First-principles data

crystal  system  method  remark  result
atomic N on the Cl-terminated Ge(111) surface, with every outermost Ge atom capped by one Cl  areal density of adsorbates: 0.80 nm⁻²  r2SCAN+rVV10  a bond of the surface opens  surface distortion energy 2.65 eV; interaction energy of the strained adsorbate and surface in the distortion/interaction analysis -5.31 eV; E_ads,nl (nonlocal dispersion part of the adsorption energy) -0.12 eV; zero-point vibrational energy difference upon adsorption 0.09 eV; maximum harmonic frequency of the adsorbate 691 cm-1
SiHMe3 adsorbed on hydroxylated bixbyite In2O3(111), with 3.4 bridging OH per nm²  intact molecule, surface coverage 0.56 nm^-2  r2SCAN+rVV10  at best metastable, as a reacted form is lower in r2SCAN+rVV10  surface distortion energy 0.05 eV; molecular deformation energy on adsorption 0.03 eV; interaction energy of the strained adsorbate and surface in the distortion/interaction analysis -0.78 eV; E_ads,nl (nonlocal dispersion part of the adsorption energy) -0.39 eV
MgCp2 adsorbed on amorphous Al2O3 with 7.2 F per nm²  intact molecule, surface coverage 0.90 nm^-2  r2SCAN+rVV10  partly dissociated, with a bond stretched by over 18%; one small patch, and a learned potential made the glass; the surface is metastable, as it has a lower form; a bond of the surface opens  surface distortion energy 2.55 eV; molecular deformation energy on adsorption 1.86 eV; interaction energy of the strained adsorbate and surface in the distortion/interaction analysis -6.17 eV; E_ads,nl (nonlocal dispersion part of the adsorption energy) -0.51 eV
ZrCl4 adsorbed on fluorinated wurtzite ZnO(0001), with 5.6 bridging F per nm²  coverage 0.92 per nm², intact  r2SCAN+rVV10  the slab has an unscreened polarization field; at best metastable, as a reacted form is lower in r2SCAN+rVV10; a bond of the surface opens  surface distortion energy 2.30 eV; molecular deformation energy on adsorption 1.42 eV; interaction energy of the strained adsorbate and surface in the distortion/interaction analysis -6.69 eV; E_ads,nl (nonlocal dispersion part of the adsorption energy) -0.44 eV; zero-point vibrational energy difference upon adsorption 0.03 eV; maximum harmonic frequency of the adsorbate 397 cm-1
aniline adsorbed on β-Si3N4(10-10) with 4.5 NH2 and 4.5 NH per nm²  intact molecule, surface coverage 0.76 nm^-2  r2SCAN+rVV10  -  surface distortion energy 0.06 eV; molecular deformation energy on adsorption 0.01 eV; interaction energy of the strained adsorbate and surface in the distortion/interaction analysis -0.91 eV; E_ads,nl (nonlocal dispersion part of the adsorption energy) -0.39 eV
aniline adsorbed on GaN(10-10), with one F on each top Ga and one H on each top N  intact molecule, surface coverage 1.01 nm^-2  r2SCAN+rVV10  -  surface distortion energy 0.15 eV; molecular deformation energy on adsorption 0.02 eV; interaction energy of the strained adsorbate and surface in the distortion/interaction analysis -1.13 eV; E_ads,nl (nonlocal dispersion part of the adsorption energy) -0.39 eV